an As vacancy near the interface of Al2O3 on As-terminated In0.5Ga0.5As(001) (3.8 Å into the In0.5Ga0.5As from interface 1, the upper As-terminated (001) face of In0.5Ga0.5As against Al2O3, at a site bonded to 2 Ga + 2 In) was studied in DFT (r2SCAN) (remark: one site in one model; one charge is only metastable; the same calculation in HSE06 missed its lab check), where its thermodynamic charge-state transition energy (+3/+2) from the valence band top of In0.5Ga0.5As equals -0.10 eV.